MgN$_6$Sc$_3$Zr$_2$ (C2/m) by r2SCAN → shear modulus 165 GPa, Young's modulus 395 GPa
GeHfSi (Cmcm) by r2SCAN → r2SCAN electron-phonon resistivity at room temperature in the lowest-resistivity direction 14.40 uOhm cm, resistivity anisotropy ρ$_{max}$/ρ$_{min}$ (r2SCAN) 3.64, electrical resistivity due to phonon scattering at 77 K, calculated with Ziman's formula and the r2SCAN functional 2.47 uOhm cm, r2SCAN phonon-limited TCR at room temperature 0.384 % per K, τ$_{Drude}$ (300 K, r2SCAN) 15.1 fs, unscreened plasma frequency ω$_p$ from the r²SCAN functional 4.04 eV
InPSi$_2$ (Pmm2) by r²SCAN+rVV10 → ΔH$_f$ -0.12 eV per atom
Cr$_2$Nb$_3$O$_{12}$Sc (P2/c) by r2SCAN → mean atomic volume 10.9 Å^3/atom
InAlSb2 (I-42d), carriers: electrons by PBEsol, with HSE06's band energies (remark: not converged) → electron mobility along the highest-mobility axis (full matrix elements) 9800 cm² V⁻¹ s⁻¹, μ$_e$ ⊥ c (tetragonal, trigonal or hexagonal) 9800 cm² V⁻¹ s⁻¹, electron mobility along [001] (tetragonal) or [0001] (trigonal or hexagonal) 8800 cm² V⁻¹ s⁻¹, weighted electron mobility μ(m*$_{DOS}$/m$_e$)^(3/2) 180 cm² V⁻¹ s⁻¹, momentum relaxation time τ$_m$ of electrons 430 fs
Hf$_2$Os$_8$Sc$_4$TaW (P4/mmm) by r2SCAN → ΔH$_f$ -0.56 eV per atom
Pb3Bi3InTe8 (R-3m) by r²SCAN+rVV10 → net magnetic moment μ 0.00 μB/atom
HgInSbTe (I2$_1$2$_1$2$_1$) by r2SCAN → bulk elastic modulus 37 GPa
C$_2$NO$_2$Y$_6$ (C2/m) by r2SCAN → computed energy band gap 0.00 eV
Mn$_2$Ta (Fd$\bar{3}$m) by r2SCAN → shear modulus 102 GPa, Young's modulus 245 GPa
Ga$_2$MgN$_4$Zr (Pc) by r2SCAN → D$_{calc}$ 5.10 g/cm3, atomisation energy per atom 5.05 eV per atom
(111) Fe$_3$Rh surface (I4/mmm) by r2SCAN → vacuum work function 4.45 eV
Cu$_2$In$_3$Sn (Fmm2) by r2SCAN → mean interband contribution to Im ε between 800 and 2500 nm 67.3, volume-normalized absorption cross-section of a small spherical particle in water, averaged over λ = 700–1350 nm 1.9 μm² per μm³, volume-normalized absorption cross-section of a small spherical particle in water, averaged over λ = 400–700 nm 6.8 μm² per μm³
Na3Co3Ge4O14 (Cm) by r2SCAN → ΔH$_f$ -1.75 eV per atom
AlCaGa$_3$N$_6$Th (P1) by an optimally tuned hybrid with spin-orbit coupling → computed energy band gap 3.70 eV
Ac$_2$O$_7$Ti$_2$ (Cmc2$_1$), gap: G0W0, wavelength: 193, period: 100, width: 30, height: 150 by Meep, on r²SCAN with the gap of G0W0 from r²SCAN → wire-grid polarisation extinction ratio for 193 nm light 38.4 dB, wire-grid polarizer transmittance at 193 nm 21 %
AsO$_8$VY$_2$ (I$\bar{4}$m2) by HSE06 → computed energy band gap 5.06 eV
half-Heusler HfIrSb (F-43m), temperature: 900, bands: hse06, carriers: holes, doping: 19 by strained cells' levels (r²SCAN, without spin-orbit coupling) → hole deformation potential 2.6 eV
(001) Ni$_2$O$_9$Zn$_5$ surface (I4$_1$/acd), spin-unpolarized by r²SCAN+U → surface energy per unit area 0.98 J/m²
GaHfN$_2$ (P3m1) by r²SCAN+rVV10 → D$_{calc}$ 9.61 g/cm3, energy relative to the most stable decomposition products 430 meV atom⁻¹, atomisation energy per atom 5.77 eV per atom, electronic density of states at the Fermi level N(E$_F$) 0.41 per eV per atom
BaCsK$_4$ (P$\bar{3}$m1) by r2SCAN → mean atomic volume 80.8 Å^3/atom
As$_2$GaGeK (R3m), temperature: 300 by r²SCAN+rVV10 → c-axis phonon thermal conductivity κ$_{ph}$ at room temperature (Boltzmann transport equation, r²SCAN meta-GGA) 3.64 W/(m K)
ScIn2Ga3O9 (P63cm) by r2SCAN → D$_{calc}$ 6.17 g/cm3, energy relative to the most stable decomposition products 13 meV atom⁻¹, atomisation energy per atom 5.15 eV per atom
In$_5$Li$_5$Ni$_3$O$_{15}$Zn$_2$ (C2) by HSE06 → computed energy band gap 3.27 eV